Calculated properties

Mn2HfSnO6 (space group R3) by r²SCAN+U -> effective mass of holes in the a–b plane 8.8 m0, effective mass of holes in the c direction 3.9 m0
BaSr2Cr2O8 (space group C2) by r²SCAN+U -> 5p orbital population per Ba atom (occupied states) 5.9, DOS-weighted average of E − E_VBM over occupied Ba 5p states -12.05 eV, 3d orbital population per Cr atom (occupied states) 3.9, DOS-weighted average of E − E_VBM over occupied Cr 3d states -5.08 eV, 2p orbital population per O atom (occupied states) 4.9, DOS-weighted average of E − E_VBM over occupied O 2p states -4.10 eV
Hf2ZnAl (space group Amm2, no. 38) by r2SCAN meta-GGA -> volume 18 Å3/atom
LiPaSnSe4 (space group Imma), 119Sn Mössbauer spectrum by r²SCAN+rVV10 -> Sn isomer shift δ (vs. CaSnO3 or SnO2) 3.77 mm/s, nuclear quadrupole splitting of Sn -0.25 mm/s, zz component of the Sn electric-field-gradient tensor in its principal axis system 2.94 ×10²¹ V/m², asymmetry parameter η of the Sn EFG tensor 0.16